First-principles data

1. MgSc2Ni (P4/mmm), (110) surface, 9.0 Å film: r²SCAN+rVV10 calculated band-gap energy 0.0 eV
2. CaZnO₂ (P3₁21, no. 152), (10-10) surface, 6.3 Å film: EV93 calculated band-gap energy 2.1 eV
3. V2FeGa (Ama2), (110) surface, 5.6 Å film: DFT (PBEsol) (remark: doubtful) calculated band-gap energy 0.0 eV
4. RbVN2 (I-42d): HSE06 hybrid DFT calculated band-gap energy 1.4 eV
5. Te4Bi3AsCl4 (Cm): DD-r²SCANH calculated band-gap energy 1.6 eV
6. LaWB₄ (Cmmm, no. 65): HSE06 hybrid DFT calculated band-gap energy 0.0 eV
7. nickel disulphide (Pnnm, no. 58): r2SCAN meta-GGA calculated band-gap energy 0.0 eV [experiment: NiS2 (vaesite, Pa-3): band gap = 0.27 eV (300 K, approximate value)]
8. RuFeSi (Cmcm), (100) surface, 3.8 Å film: HSE06 hybrid DFT calculated band-gap energy 0.0 eV
9. RuNi₂Cu (R3m, no. 160), (11-20) surface, 7.7 Å film: DFT (PBEsol) calculated band-gap energy 0.0 eV
10. Tl₂Se₅, (010) thin film, about 12 Å thick, with Te for the outermost Se: SOGGA (remark: doubtful: the gap is so narrow that the bands may be crossed or inverted) calculated band-gap energy 0.1 eV
11. BaAg2HfSe4 (I222), (001) surface, 4.2 Å film: GW (G0W0 from r²SCAN) calculated band-gap energy 4.6 eV
12. BiSbTe₂O₇ (C2, no. 5): DD-r²SCANH calculated band-gap energy 4.4 eV